* Ge$_{2}$BiSbTe$_{5}$ (Cm, No. 8): GLLB-SC m$_{h}$* (harmonic average over directions) 0.076 mₑ
* GeBiSbTe4 (R3m, #160): rev-vdW-DF2 m$_{h}$* (harmonic average over directions) 0.067 mₑ
* Hf$_{3}$ZrS$_{4}$Se$_{4}$ (P3m1, No. 156): PBE+D3(BJ) m$_{h}$* (harmonic average over directions) 0.291 mₑ
* zirconium tetrabromide (ZrBr$_{4}$) (P2/c, No. 13): TPSS (remark: doubtful) m$_{h}$* (harmonic average over directions) 1.182 mₑ
* Cd2SnS3 (P21/m): r2SCAN (remark: doubtful: the gap is so narrow that the bands may be inverted) m$_{h}$* (harmonic average over directions) 0.589 mₑ
* Rb$_{3}$KHg$_{2}$O$_{4}$ (Amm2, No. 38): PBE (remark: doubtful) m$_{h}$* (harmonic average over directions) 2.248 mₑ
* ScInSiGeO7 (P1): r2SCAN m$_{h}$* (harmonic average over directions) 2.133 mₑ
* Sn$_{3}$SSe$_{5}$ (Cm, No. 8), ultrathin sheet, 2-layer: r2SCAN+D3(BJ) m$_{h}$* (harmonic average over directions) 0.396 mₑ
* scandium(III) telluride (Sc$_{2}$Te$_{3}$) (R$\bar{3}$m, No. 166), ultrathin sheet, 3-layer: PBE+D3(BJ) (remark: doubtful: the gap is so narrow that the bands may be inverted) m$_{h}$* (harmonic average over directions) 0.162 mₑ
* RbYCdAs2 (Cmc21): PBE+rVV10L m$_{h}$* (harmonic average over directions) 0.433 mₑ
* CsRbNa$_{4}$B$_{2}$O$_{6}$ (Pmm2, No. 25): r2SCAN m$_{h}$* (harmonic average over directions) 2.725 mₑ
* zirconium nitride chloride (ZrNCl) (R$\bar{3}$m, No. 166), ultrathin sheet, 1L nanosheet: vdW-DF-cx m$_{h}$* (harmonic average over directions) 2.629 mₑ
* Na$_{5}$Li$_{3}$O$_{4}$ (P$\bar{4}$3m, No. 215): PBEsol (remark: doubtful) m$_{h}$* (harmonic average over directions) 1.498 mₑ
* InGaS3 (Cc): PBE+D3(BJ) (remark: doubtful) m$_{h}$* (harmonic average over directions) 0.809 mₑ
* Mg$_{4}$Cd$_{3}$O$_{7}$ (C2/m, No. 12): r2SCAN m$_{h}$* (harmonic average over directions) 1.243 mₑ
* PbCaZrTiO$_{6}$ (I$\bar{4}$, No. 82): r2SCAN (remark: doubtful) m$_{h}$* (harmonic average over directions) 1.341 mₑ
* ScZnAlO$_{4}$ (R3m, No. 160): r2SCAN (remark: doubtful) m$_{h}$* (harmonic average over directions) 1.778 mₑ
* Na$_{2}$Cd$_{3}$Se$_{2}$S$_{2}$ (Cmm2, No. 35): LDA m$_{h}$* (harmonic average over directions) 0.338 mₑ
* B$_{2}$NP (R3m, No. 160): r2SCAN m$_{h}$* (harmonic average over directions) 0.282 mₑ
* chromium(III) oxychloride (CrOCl) (Pmmn, No. 59), ultrathin sheet, 3-layer: r2SCAN+rVV10 m$_{h}$* (harmonic average over directions) 0.881 mₑ, maximum local spin moment 2.436 Bohr magnetons
* W$_{2}$SSe$_{3}$ (C2/m, No. 12), ultrathin sheet, 2-layer: PBE+D3(BJ) m$_{h}$* (harmonic average over directions) 1.193 mₑ
* Ge$_{3}$C$_{5}$ (P$\bar{4}$3m, No. 215): rSCAN m$_{h}$* (harmonic average over directions) 0.437 mₑ, mixing energy relative to C and Ge in the Fd$\bar{3}$m structure 665.6 meV/atom
* Ca$_{12}$N$_{4}$As$_{3}$P (Pm, No. 6): PBEsol m$_{h}$* (harmonic average over directions) 0.293 mₑ, E$_{mix}$ (ref. Ca$_{3}$NAs and Ca$_{3}$NP, both Pnma) 1.732 meV/atom
* SnGeSi$_{2}$O$_{8}$ (C2, No. 5): PBE m$_{h}$* (harmonic average over directions) 3.600 mₑ, E$_{mix}$ (ref. GeSiO$_{4}$ and SnSiO$_{4}$, both C2221) 1.474 meV/atom
* Ge$_{2}$NBr (Pmn2$_{1}$, No. 31): rev-vdW-DF2 (remark: doubtful) m$_{h}$* (harmonic average over directions) 1.299 mₑ
* GaAl3As2Sb2 (Pm): PBEsol m$_{h}$* (harmonic average over directions) 0.145 mₑ, Hill-averaged shear modulus G$_{H}$ 33.82 GPa, modulus of elasticity (Hill average) 85.61 GPa, Poisson's ratio from the Hill-averaged bulk and shear moduli 0.266, Vickers hardness (empirical model) 5.107 GPa, longitudinal sound speed in the polycrystalline material 4.929 km/s
* InAlO$_{3}$ (Cm, No. 8): PBE+D3(BJ) (remark: doubtful) m$_{h}$* (harmonic average over directions) 2.744 mₑ
* BaCu$_{2}$O$_{2}$ (I4$_{1}$/amd, No. 141): TPSS m$_{h}$* (harmonic average over directions) 0.919 mₑ
* NaLi$_{3}$I$_{4}$ (Pm$\bar{3}$m, No. 221): PBE (remark: doubtful) m$_{h}$* (harmonic average over directions) 0.688 mₑ
* Ge$_{2}$SSe (P2$_{1}$/m, No. 11): PBE m$_{h}$* (harmonic average over directions) 0.470 mₑ
* molybdenum sulfide selenide (MoSeS) (C2/m, No. 12), ultrathin sheet, 2-layer: PBE+D3(BJ) m$_{h}$* (harmonic average over directions) 1.203 mₑ
* SrPbHfTiO$_{6}$ (Pmmm, No. 47): PBEsol m$_{h}$* (harmonic average over directions) 0.483 mₑ